First-principles data

Cs₄HgBiP (space group R3m) | PBE | energy of formation: -0.39 eV/atom
AgScSe₂ (space group R3m) | r2SCAN+rVV10 | energy of formation: -1.26 eV/atom
NaRaBi (space group P-62m) | r2SCAN+rVV10 | energy of formation: -0.89 eV/atom
Hg₂ScBr₅ (space group C2/m) | r2SCAN+D4 | energy of formation: -1.22 eV/atom